Computed values

crystal, space group, method, remark, formation energy per atom [eV/atom]
ScCu3, I4/mmm, DFT (LDA), doubtful: it includes the strain energy of another functional's geometry, -0.16
SiGe3O8, Immm, DFT (LDA), -, -2.35
CaAgP, P-62m, DFT-r2SCAN, -, -0.88
In3GaN2As2, Cmm2, DFT-PBE, -, 0.08